First-principles data

- α-cristobalite SiO₂(101) surface with 4.9 NH₂ groups per nm², etch step (*O)Si(OH)3 + H2O(g) → *OH + Si(OH)4(g) (H2O breaking the last Si-O back bond; once the site has reacted with 2 H2O), A_cell = 1.63 nm²: rev-vdW-DF2//r²SCAN+rVV10 (remark: not checked against measurements; the surface is metastable, as it has a lower form) energy of adsorption before reaction (negative = favourable) -0.65 eV, E(separated products) − E(separated reactants) 0.62 eV, energy of reaction from infinitely separated reactants to surface-bound products prior to desorption -0.65 eV, desorption energy E_des of the volatile product 1.27 eV